According to DFT-PBEsol, GaRe3 (Fm-3m) has an energy of formation of 0.23 eV/atom. According to DFT-PBEsol, Sr6SeTe5 (C2/m) has an energy of formation of -1.79 eV/atom. According to vdW-DF-C09, Sn4SSeTe2 (Pmm2) has an energy of formation of -0.45 eV/atom. At the AM05 level, Y3GeTe2 (P-3m1) shows an energy of formation of -1.27 eV/atom. At the SevenNet-l3i5 (machine-learned potential) level, CdPb4S4Se (R3m) shows an energy of formation of -0.53 eV/atom. According to DFT-PBEsol, Zr3SiS (Cmcm) has an energy of formation of -1.18 eV/atom. At the r2SCAN+rVV10 level, ZnCaO2 (Cmcm) shows an energy of formation of -2.41 eV/atom. At the SevenNet-0 (machine-learned potential) level, BNbO4 (F-43m) shows an energy of formation of -2.49 eV/atom.